First-principles data

crystal  symmetry  functional  result
IrLi₂Cl₆  #58  r²SCAN  Js 0.061 T
NpCu₂CeO₂Se₂  #99  r²SCAN  Js 0.25 T
LiZnVF6  P321  r²SCAN+U  Js 0.24 T
InRuNiZr  #216  r²SCAN  Js 0.14 T; Fermi-level spin polarization 4 %
CoPd3Pt4  I4/mmm  r²SCAN  Js 0.48 T; Fermi-level spin polarization -36 %
NpAc₃O₇  #63  r²SCAN  Js 0.12 T
ULiNaF₆  #102  r²SCAN+U  Js 0.18 T
VScLa₂S₆  #14  r²SCAN  Js 0.11 T